Simulation summary

compound & system & method & remark & vacuum-level shift on going from the negatively to the positively polarised face [eV] \\
\hline
a free-standing (011) film of 12 cation layers cut from polar orthorhombic (Pca21) HfO2 & polar axis c, bare & r2SCAN on r2SCAN+rVV10 geometries & not checked against measurements; it may have no barrier to the lower form; only metastable & -3.52 \\